Computed values

Ti at the Cu/α-Al2O3 coincidence phase boundary, (111) plane of Cu against the O-terminated (0001) plane of α-Al2O3, solute coverage 1 atom per 0.72 nm², 13:4 coincidence cell, 13.9° rotation, Al2O3 strained -4.2% and -4.2%; GGA-PBEsol (remark: the same calculation in r2SCAN missed its lab check; an idealized interface, with no sites tried inside the Al2O3; a lower, rearranged form isn't counted; the conductor would break within itself first; the fracture surfaces are metastable; the bare oxygen-rich face may have a lower form); Δ(2γ_int) per solute atom in the Rice-Wang model, solute on the Cu fracture surface (negative = embrittling): 5.28 eV
reaction of adsorbed C6H6 with adsorbed O to form adsorbed cyclic CCHCHCHCHCH and adsorbed OH on Mo(321); harmonic transition-state theory on r²SCAN+rVV10//rev-vdW-DF2 (remark: the same calculation in rev-vdW-DF2 missed its lab check on barriers); log10(kf/s⁻¹) at 200 °C, per site at unit coverages: -1.9; log10(kf/s⁻¹) at 300 °C, per site at unit coverages: 0.8; log10(kf/s⁻¹) at 400 °C, per site at unit coverages: 2.7; log10(k_rev/s⁻¹) at 300 °C, per site at unit coverages: 5.6
a-Al2O3 slab with 7.2 surface OH per nm², reaction O-[C3H9Si]* + GaMe3 → O-GaMe2* + [C3H9Si]Me (GaMe3 = trimethylgallium) at a full inhibitor layer of (dimethylamino)trimethylsilane (bound by SiMe3(NMe2) + H* → SiC3H9* + C2H7N; 2.7 per nm²), less one molecule per cell,, 10 Pa gas pressure, 1.11 nm² cell; transition-state theory on HSE06-D3(BJ)//r²SCAN+rVV10 (remark: not checked against measurements; an unconfirmed saddle; one patch of a glass that a learned potential made; the slab has a lower form; with estimated vibrations); log10 of the net rate per site in s⁻¹ at 150 °C, ignoring competing reactions: -15.1; log10 of the net rate per site in s⁻¹ at 250 °C, ignoring competing reactions: -12.5; log10 of the net rate per site in s⁻¹ at 350 °C, ignoring competing reactions: -10.9
wurtzite ZnO, defect pair of an Al-on-Zn substitution and a N-on-O substitution, charge 0, Cs symmetry, local vibrational mode: the 7th highest of 9, in a phonon gap; r²SCAN (remark: its lab check passed, but had no case like this); harmonic vibrational wavenumber: 338 cm^-1; ν̃_harm (¹⁴N → ¹⁵N at the defect's N): 337 cm^-1
amorphous In-Zn oxide (In:Zn = 1:3), O atom (neighbours Zn at 2.00 Å (which has 5 O), In at 2.03 Å (5 O), In at 2.05 Å (4 O); 2.31 Å from the defect) at an O vacancy (charge +2; the missing O was bonded to 2 In and 2 Zn; nearest metals In at 2.1 Å, Zn at 2.6 Å, Zn at 2.6 Å, In at 2.7 Å and Zn at 3.2 Å), 1 eV broadening, energy scale calibrated to ZnO's measured peak; r²SCAN with half a core hole (remark: not checked against measurements; a learned potential made the glass; includes a lasting rearrangement of the glass); O K-edge absorption cross section at the 1st of 4 peaks: 0.74 Mb; O K-edge XANES peak height (absolute cross section, 2nd of 4 peaks): 0.78 Mb; O K-edge XAS peak height (absolute cross section, 3rd of 4 peaks): 1.00 Mb; O K-edge XAS intensity at the top of peak 4 of 4 (as a cross section): 0.45 Mb
Ta (space group Im-3m, cubic), substitutional Cd dopant; GGA-PBEsol (remark: this method missed its lab check); formation energy relative to the unstrained crystal at -1.5% hydrostatic volume strain: 29 meV; formation energy relative to the unstrained crystal at +1.5% hydrostatic volume strain: -32 meV; change in defect formation energy at -2% biaxial strain in the (110) plane: 31 meV; change in defect formation energy at +2% biaxial strain in the (110) plane: -43 meV; formation energy change ΔE_form (uniaxial stress ∥ [100], -1% strain): 4 meV; formation energy change ΔE_form (uniaxial stress ∥ [100], +1% strain): -7 meV
gas-phase dissociation Zr(OMe) → Zr + OCH3; CCSD(T)//ωB97X-D3(BJ) (remark: not checked against measurements; an atom's spin-orbit lowering may be too small); energy required to break the bond at T = 0 K: 4.94 eV
fluorine at the [1-10] tilt Σ3 (111) symmetric coincidence-site-lattice grain boundary in BCC W, one impurity atom per 0.70 nm²; GGA-PBEsol (remark: only its sign in r2SCAN was checked against measurements); Rice-Wang change in work of separation per solute atom, solute left in its as-cleaved position (negative if embrittling): -3.43 eV
L12 Ag3In, single-crystalline, specularity parameter p = 0, average over crystal orientations; r²SCAN + a Boltzmann size-effect model (remark: not checked against measurements; its bulk resistivity comes from a calculation that missed its lab check); 295 K resistivity of a 5 nm-thick film: 14.2 micro-ohm cm; 295 K resistivity of a 10 nm-thick film: 10.1 micro-ohm cm; 295 K resistivity of a 20 nm-thick film: 7.90 micro-ohm cm; 295 K resistivity of a 50 nm-thick film: 6.50 micro-ohm cm
gas-phase dissociation B(vinyl)2⁻ → B(vinyl)⁻ + C2H3; ωB97M-V//ωB97X-D3(BJ) (remark: not checked against measurements); reaction energy for dissociation at 0 K: 3.95 eV
bare WC(0001), ending in W, reaction SiMe3(NMe2) → SiC4H12N* + CH3* (SiMe3(NMe2) = (dimethylamino)trimethylsilane), 0.88 nm² cell, gas at 10 Pa; transition-state theory on rev-vdW-DF2//r²SCAN+rVV10 (remark: this method missed its lab check on sticking probabilities; a lower, reacted state exists; with estimated vibrations); log10(k/s⁻¹) from the adsorbed state at 250 °C: 5.7
amorphous HfO2, reaction Hf-O + NH3 → Hf-NH2 + H-O of one molecule with one Hf-O bond, mean over 3 typical bonds; r²SCAN+rVV10 (remark: barely checked against measurements; a learned potential made the glass; probably about 0.2 eV too low, to judge by coupled cluster on molecules; the search is unsure in glasses with a metal; at some sites the attacked bond doesn't fully break); reaction barrier measured from the free molecule and the empty glass: 2.53 eV